When the reaction Si-H* + MoOCl4 → Si-Cl* + MoHOCl3 on 4H-SiC(0001):H (one Si–H bond per topmost Si) (supercell area 0.98 nm², p_gas = 10 Pa) is calculated with transition-state theory on optB88-vdW//r²SCAN+rVV10 (remark: r2SCAN+rVV10 missed its lab check on sticking probabilities; on the hexagonally stacked one of this polytype's two terraces; with estimated vibrations), the log10 of the reverse rate constant in s⁻¹ at 250 °C is -7.2 and the log10 of the fraction of impinging molecules that react at 250 °C is -17.6.
We ran r²SCAN+rVV10 on rev-vdW-DF2 geometries on an ordered monolayer of the phosphonic acid C11H25O3P (R-PO(OH)2 → RPO3H* + ½ H2, R = undecyl) on adsorbate-free TiN(100) (remark: this kind of calculation missed its lab check) and found that its most stable coverage by energy per molecule (among 3.2, 3.74 and 4.48) is 4.48 molecules/nm².
We ran RPBE ΔSCF on r²SCAN+rVV10 geometries on an Al atom (bonded to 3 C) of gaseous triisobutylaluminium (Al(iBu)3) (gas phase, single molecule) (remark: its lab check passed, but lacked some of these elements; its calibration, in a metal, may not carry over) and found that its EB(Al 2p3/2) (E_vac = 0, calibrated to one experimental line) is 78.62 eV.
We ran r²SCAN+rVV10 on the polar Pca2₁ phase of Hf0.25Zr0.75O2 with 6.25 cat.% Ge (unstressed, one Zr23Hf7Ge2O64 special quasi-random structure, single-domain, long axis labelled 1, positive 3 along the polarization relative to the fluorite parent phase) (remark: not checked against measurements) and found that its 33 component of the piezoelectric stress tensor e is -1.84 C/m2, its 31 component of the piezoelectric stress tensor e is -2.35 C/m2, its 32 component of the piezoelectric stress tensor e is -1.97 C/m2, its 15 component of the piezoelectric stress tensor e is -0.41 C/m2 and its 24 component of the piezoelectric stress tensor e is 0.96 C/m2.
We ran HSE06 on DB_In (back bonds to 2 P + 1 O) near the Al2O3/InP interface on the In-terminated (001) face of InP (0.4 Å into the InP from interface 2, the lower cation-terminated (001) face of InP against Al2O3, total charge 0, reaction: In• + H2O → In-OH + H) (remark: one path at one site in one model; the released atom ends up bonded, not free; not checked against measurements) and found that its apparent reaction barrier measured from the isolated neutral dangling bond and gaseous H2O is 1.15 eV.
When the gas-phase dissociative ionization e⁻ + InMe3(CO) → InMe3⁺ + CO + 2 e⁻ is calculated with r²SCAN-D4//ωB97X-D3(BJ) (remark: not checked against measurements), the 0 K thermochemical limit for the reaction is 7.97 eV.
We ran CCSD(T)//ωB97X-D3(BJ) on the removal of H2O from gaseous AlH(OH2) to leave AlH (remark: not checked against measurements; a structure keeps a stray imaginary mode) and found that its ΔE_diss(0 K) is 0.37 eV.
We ran PBEsol on rescaled r²SCAN geometries on a free-standing 4.01 nm thick (111) film of Al3Sc [Pm-3m] (17 atomic layers) (remark: not checked against measurements) and found that its energy ΔE above the bulk crystalline phase (T = 0 K) is 0.073 eV atom⁻¹ and its excess energy normalized by the nominal surface area at 0 K is 1.39 J/m^2.
When the gas-phase dissociative electron attachment e⁻ + TiF(NMe2) → TiF + NMe2⁻ is calculated with B2GP-PLYP-D3(BJ)//ωB97X-D3(BJ) (remark: not checked against measurements), the 0 K thermochemical limit for the reaction is 3.14 eV.
We ran r²SCAN + Landauer transport on the C-decorated Σ3(112)/[1-10] STGB in fcc-Cu (interstitial occupancy, solute areal density of 3.19×10¹⁴ cm⁻²) (remark: this method missed its lab check on pure metals' clean boundaries; may not be converged) and found that its solute-induced increase in specific grain boundary resistance is 0.291 fΩ m², its resistance-area product is 0.396 fΩ m², its average electron reflection coefficient is 30.8 % and its Landauer conductance divided by cross-sectional area is 0.7794 ×10¹⁵ S/m².
When CF4(ads) on clean W(110) (intact molecule, surface coverage 0.88 nm^-2) is calculated with rev-vdW-DF2 (remark: the same calculation in r2SCAN+rVV10 missed its lab check), the adsorption energy E_ads (negative = exothermic) is -0.14 eV.
We ran rev-vdW-DF2 on the reaction SiF* + H* → HF* + Si* on Si-terminated hexagonal MoSi2(10-11) (remark: this method missed its lab check) and found that its E_act vs. separately adsorbed reactants is 1.96 eV.
We ran RPBE on rescaled rev-vdW-DF2 geometries on a single P dopant replacing a host atom 2.2 Å under the Rh(111) surface (remark: the same calculation in rev-vdW-DF2 missed its lab check on pure metals) and found that its substitution energy of P for Rh (P referenced to gas-phase PH3 minus 3/2 H2, Rh to solid Rh) is -0.22 eV and its segregation energy relative to the equivalent site 4.3 Å below the surface (negative if this site is favored) is -0.35 eV.
When the reaction OH* + MeSH → SMe* + H2O (MeSH = methanethiol) on amorphous HfO2 film surface with an areal OH density of 6.7/nm² (lateral cell area: 1.19 nm²) is calculated with HSE06-D3(BJ)//r²SCAN+rVV10 (remark: not checked against measurements; one patch of a glass that a learned potential made; the product isn't quite the equation's), the energy of the adsorbed products relative to the separated reactants is -0.56 eV and the overall reaction energy, separated reactants to separated products is -0.05 eV.
When the gas-phase dissociative electron attachment e⁻ + 2-C5F8 → C2F5 + CF3CC⁻ (parent molecule: octafluoro-2-pentyne) is calculated with r²SCAN-D4//ωB97X-D3(BJ) (remark: not checked against measurements), the 0 K thermochemical limit for the reaction is 1.06 eV.
When atomic Cl adsorbed on Ir(111) precovered with 5.8 O per nm² (1.03 nm² cell) is calculated with r²SCAN+rVV10//rev-vdW-DF2 (remark: the same calculation in rev-vdW-DF2 missed its lab check on clean surfaces), the E_ads (negative if bound) is -3.06 eV and the change in adsorbate binding energy from the clean surface (positive = weakened, negative = strengthened) is 0.34 eV.